DFT results

the short-circuited Nb/o-Hf0.5Zr0.5O2/Nb heterostructure (polar Pca2_1 phase, all layers (001)-oriented) (8 cation planes thick, ordered alloy, bcc Nb strained to fit the film, abrupt single-domain model, polarization counted from cubic fluorite, at the interface that the polarization points away from) was studied in r2SCAN+rVV10 (remark: not checked against measurements), where its areal density of contacts from the film's Hf to the electrode's Nb equals 11.4 per nm², its shortest length of contacts from the film's Hf to the electrode's Nb equals 3.17 Å and its mean length of contacts from the film's Hf to the electrode's Nb equals 3.63 Å.